| Formula | Functional | Remark | Result |
|---|---|---|---|
| the reaction BBr3* → BBr2* + Br* on Mo(111) | optB88-vdW//rev-vdW-DF2 | the same calculation in rev-vdW-DF2 missed its lab check; a reactant or product has no intact minimum | activation barrier from the adsorbed reactant 0.00 eV; energy of the transition state relative to the gas-phase reactant -3.09 eV |
| the reaction CCHCHCH(C)O* → CCHCHCHO* + C* on Ru(10-11) | RPBE//rev-vdW-DF2 | - | activation barrier from the adsorbed reactant 0.59 eV |
| CH3CH2CH2CH3_ads → CH3CH2CH2CH2_ads + H_ads on silicon-terminated CoSi2(111) | optB88-vdW//rev-vdW-DF2 | the same calculation in rev-vdW-DF2 missed its lab check | activation barrier from the adsorbed reactant 1.40 eV; energy of the transition state relative to the gas-phase reactant 0.94 eV |
| Ni(CH3CH(CH3)NCHCHNC(CH3)CH3)* → Ni* + CH3CH(CH3)NCHCHNC(CH3)CH3* on Ni/Si-terminated NiSi(111) | optB88-vdW//rev-vdW-DF2 | the same calculation in rev-vdW-DF2 missed its lab check; the saddle has no imaginary mode on a rigid slab; the barrier may be far too high, as the path may not begin at the reactant's lowest pose | activation barrier from the adsorbed reactant 0.61 eV |